Relaxed structures from a DFT study of the gas-phase protolysis Ru(C2H5)Cp(CO)2 + PH3 → Ru(C2H5)(PH2)(CO)2 + CpH

They can include metastable forms and fragments. Learned potentials proposed many of the starting structures.

A free molecule (4 C, 7 H, 2 O, 1 P and 1 Ru atoms, singlet), relaxed in ωB97X-D3(BJ):
15
pbc="F F F"
Ru 0.25 0.591 0.371
C 1.156 -0.976 -0.636
H 2.23 -0.807 -0.813
H 0.677 -1.388 -1.532
C 0.845 -1.695 0.646
H 0.339 -1 1.454
H 1.715 -2.062 1.21
H 0.078 -2.477 0.557
C 0.302 1.884 -0.939
O 0.298 2.66 -1.782
C -0.618 1.726 1.682
O -1.179 2.391 2.422
P -1.798 -0.047 -0.448
H -1.672 0.094 -1.857
H -2.625 1.103 -0.335

The products' complex (9 C, 13 H, 2 O, 1 P and 1 Ru atoms, singlet), relaxed in ωB97X-D3(BJ):
26
pbc="F F F"
Ru 0.394 -0.554 0.029
C 1.084 -2.51 -0.119
H 0.742 -3.088 -0.985
H 2.159 -2.67 0.033
C 0.245 -2.699 1.119
H -0.626 -3.353 0.972
H -0.281 -1.714 1.449
H 0.805 -2.978 2.023
C -1.311 0.953 0.383
H -2.183 0.345 0.631
C -1.407 2.093 -0.616
H -2.37 2.616 -0.471
C -0.258 2.989 -0.229
H 0.03 3.878 -0.794
C 0.356 2.518 0.869
H 1.217 2.963 1.372
C -0.298 1.255 1.297
H -0.263 0.888 2.325
C 0.944 0.231 -1.533
O 1.285 0.721 -2.513
C 2.038 -0.127 0.955
O 3.056 0.136 1.401
P -1.35 -1.458 -1.372
H -1.975 -0.359 -2.015
H -1.381 1.782 -1.672
H -0.652 -1.858 -2.54
